Simulation summary

Sc2RuSn (space group P4/mmm)
functional: r²SCAN
shear elastic modulus: 37.7 GPa
elastic modulus: 99.6 GPa
Poisson's ratio: 0.32
calculated density: 6.52 g/cm3
bulk modulus B: 87.4 GPa
universal anisotropy index (5G_V/G_R + K_V/K_R − 6): 1.6

Sr2HfSnO6 (space group P2_1/c)
functional: r²SCAN
shear elastic modulus: 91.7 GPa
elastic modulus: 232 GPa
Poisson's ratio: 0.27
calculated density: 7.02 g/cm3
bulk modulus B: 166 GPa
universal anisotropy index (5G_V/G_R + K_V/K_R − 6): 0.02

Cs4SrSn3Se9 (space group R3)
functional: r2SCAN+rVV10
shear elastic modulus: 11.0 GPa
elastic modulus: 27.9 GPa
Poisson's ratio: 0.27
calculated density: 4.72 g/cm3
bulk modulus B: 20.1 GPa
universal anisotropy index (5G_V/G_R + K_V/K_R − 6): 0.16

Y4Pt3Si (space group Pmm2)
functional: r²SCAN
shear elastic modulus: 31.2 GPa
elastic modulus: 85.1 GPa
Poisson's ratio: 0.36
calculated density: 9.02 g/cm3
bulk modulus B: 104 GPa
universal anisotropy index (5G_V/G_R + K_V/K_R − 6): 0.68

NaAgMoO4 (space group Pnma)
functional: r²SCAN
shear elastic modulus: 19.8 GPa
elastic modulus: 52.6 GPa
Poisson's ratio: 0.33
calculated density: 4.74 g/cm3
bulk modulus B: 49.5 GPa
universal anisotropy index (5G_V/G_R + K_V/K_R − 6): 0.33

Ti3Zn2In2 (space group Cmmm)
functional: r²SCAN
shear elastic modulus: 67.4 GPa
elastic modulus: 166 GPa
Poisson's ratio: 0.23
calculated density: 6.89 g/cm3
bulk modulus B: 103 GPa
universal anisotropy index (5G_V/G_R + K_V/K_R − 6): 0.16

VMo4 (space group C2/m)
functional: r²SCAN
shear elastic modulus: 114 GPa
elastic modulus: 298 GPa
Poisson's ratio: 0.31
calculated density: 9.53 g/cm3
bulk modulus B: 259 GPa
universal anisotropy index (5G_V/G_R + K_V/K_R − 6): 0.36

HgBeTe2 (space group Pna21)
functional: r2SCAN+rVV10
shear elastic modulus: 24.5 GPa
elastic modulus: 63.3 GPa
Poisson's ratio: 0.29
calculated density: 6.97 g/cm3
bulk modulus B: 51.3 GPa
universal anisotropy index (5G_V/G_R + K_V/K_R − 6): 0.26